Simulation summary

A Zn-on-Pt substitution in 1T-platinum ditelluride (site fraction 1/9) was studied in PBEsol, where its DOS near EF (about ±0.4 eV) equals 0.407 states/eV per atom.
the AlGaAg2Y(100) surface (P4/nmm) (8.3 Å slab) was studied in r2SCAN, where its avg. NN distance rNN equals 2.682 Å, its distance between the top and bottom atomic planes of the slab equals 6.697 Å and its minimum interatomic distance equals 2.499 Å.
The (010) surface of Na3SbCo2O6 (C2/m) (9.1 Å film) was studied in HISS, where its maximum spin magnetic moment on a single atom equals 2.711 μB.
A Fe-on-Zn substitution (site 3 of 3) in Zn6MgO7 (I-4m2) (8.33% Fe substitution) was studied in r2SCAN, where its unit cell dimension a equals 3.233 Å, its unit-cell parameter c equals 31.73 Å, its average bond length at the dopant site (4 nearest neighbors) equals 1.979 Å and its relative variation of the volume per atom equals 0.435 %.
Within r²SCAN+D3(BJ), copper(I) telluride (Cmcm) is found to have a DOS near EF (about ±0.2 eV) of 0.404 states/eV per atom.
2H-strontium nickelate was studied in TM, where its mean atomic volume equals 11.8 Å³ per atom.
SnZnCs2TeSe3 (Cm) was studied in PBEsol, where its speed of sound (longitudinal, polycrystalline) equals 2.588 km/s, its vt (polycrystal) equals 1.442 km/s and its Debye temperature ΘD from the average sound velocity equals 149.6 K.
Within MS-PBEl, an O-on-N substitution (next to 6 Hf) in ZrHf3CN2 (R3m) (site fraction 1/8) is found to have a DOS near EF (about ±0.4 eV) of 0.455 states/eV per atom.
the TlAgI2(101) surface (I4/mcm) (11.1 Å slab) was studied in r2SCAN, where its E_surf equals 0.13 J m-2.
SnSrBaGeN4 (I-4) was studied in HSE06, where its effective mass of electrons equals 0.29 m_0.
Within HSE06, Al4ZnAg3Sr2 (P-4m2) is found to have an E_form of -0.23 eV per atom.
Within r2SCAN, the InSrP(100) surface (P4/nmm) (6.4 Å slab) is found to have an avg. NN distance rNN of 2.647 Å, a distance between the top and bottom atomic planes of the slab of 4.414 Å and a minimum interatomic distance of 2.422 Å.
Pd2Pt4V (C2/m) was studied in rev-vdW-DF2, where its DOS near EF (about ±0.2 eV) equals 1.005 states/eV per atom.
Within r2SCAN, the Al5Ir4Nb(110) surface (P4/mmm) (6.3 Å slab) is found to have a DOS near EF (about ±0.2 eV) of 0.602 states/eV per atom.
Within HSE12s, a neutral vacancy on the Zr sublattice in Cr3Zr2Si (P6_3/mmc) (36-atom supercell) is found to have a DOS near EF (about ±0.4 eV) of 0.626 states/eV per atom.
Within PET-MAD-S 1.6+D3(BJ) (machine-learned potential), a neutral Hg vacancy (site 2 of 3) in Hg6S2Se3Te (P-4m2) (24-atom cell, from the pure elements) is found to have a defect formation enthalpy ΔHf of 0.93 eV.
Sn5PbTe6 (C2/m) was studied in SCAN (remark: doubtful: the gap is so narrow that the bands may be crossed or inverted), where its calculated Eg (direct) equals 0.113 eV.
Within r²SCAN+rVV10, Sn2Cu2Pd3Ni (Pmmm) is found to have a mean atomic volume of 14.6 Å³ per atom.
A neutral Zn-on-Sb antisite (site 2 of 3) in Y2ZnSb4 (P-4m2) (28-atom cell) was studied in PBEsol, where its DOS near EF (about ±0.4 eV) equals 0.321 states/eV per atom.
the SnLi2K2Te4(110) surface (Fmm2) (17.3 Å slab) was studied in vdW-DF-cx (remark: doubtful: it includes the strain energy of another functional's geometry), where its E_surf equals 0.34 J m-2.
Within SevenNet-0 (machine-learned potential), SnAl2Te (I-42d) is found to have a mean atomic volume of 31.2 Å³ per atom.
the GdO2(010) surface (C2/m) (5.8 Å slab) was studied in PBEsol, where its magnetic moment per atom equals 2.33 μB per atom.
An In-on-Pd substitution in L12 Pd3Fe (site fraction 1/24) was studied in TM (remark: doubtful: it includes the strain energy of another functional's geometry), where its substitution energy equals -0.68 eV.
A Fe-on-Rh substitution in ZnRhHfSc (F-43m) (site fraction 1/8) was studied in r2SCAN, where its unit cell dimension a equals 6.528 Å, its average bond length at the dopant site (8 nearest neighbors) equals 2.777 Å and its relative variation of the volume per atom equals -0.805 %.